DFT results

crystal & system & theory & distance from the Bi atom to its nearest neighbour, In (charge 0) [Å] & displacement of the Bi atom from the lattice site (charge 0) [Å] & distance from the Bi atom to its nearest neighbour, In (charge -1) [Å] & displacement of the Bi atom from the lattice site (charge -1) [Å] \\
\hline
gamma-indium(II) selenide & Bi$_{Se}$, lattice site of multiplicity 3 and Wyckoff letter a, bonded to 3 In, bond lengths averaging 2.65 Å & hybrid DFT (HSE06) & 2.82 & 0.41 & 2.81 & 0.49 \\